Calculated properties

Compound  Method  Density of states within about 0.2 eV of the Fermi energy [states/eV per atom]
C54 TiGe2  r²SCAN+D3(BJ)-ATM  0.330